Simulation summary

[HSE] BaAuZn2Si(100) slab (I4mm, tetragonal), t_film = 6.6 Å: computed bandgap = 0.0 eV
[r2SCAN+SOC] PtZn3(100) slab (I4/mmm, tetragonal), t_film = 3.7 Å: computed bandgap = 0.0 eV
[HSEsol] Si2Se (Cmcm), sheet, 1 layer: electron affinity (EA) = 4.5 eV
[HSE] RuNi2Cu2Al5(110) slab (P4/mmm, tetragonal), t_film = 4.2 Å (remark: doubtful: it includes the strain energy of another functional's geometry): specific surface energy = 1.7 J/m2
[r²SCAN] TiAuAl2 (P4/mmm, tetragonal): mean atomic volume = 16 Å³/atom
[r2SCAN+D3(BJ)] SnHgSe2 (R3m, rhombohedral): lattice parameter a = 4.173 Å, c lattice constant = 23.97 Å, density = 6.578 g/cc, average nearest-neighbor distance ⟨d_NN⟩ = 2.674 Å, average interlayer distance d = 7.990 Å
[GGA-PBEsol] CrNi5 (P-62m, hexagonal), Pd at the Ni position (Pd_Ni) (next to 3 Cr and 9 Ni), 1 in every 30 substituted: density of states within about 0.4 eV of the Fermi energy = 1.510 states/eV per atom, spin polarisation in the vicinity of the Fermi level = 2.78 %, M_tot per cell = 5.574 μB, largest local magnetic moment (spin contribution) = 0.412 μB
[HISS] La2OS2, film with its surfaces parallel to the (010) planes, ~8 Å thick, indexed on the ordered crystal's axes, outermost S replaced by Se: computed smallest valence-to-conduction band gap at the same k-point = 2.841 eV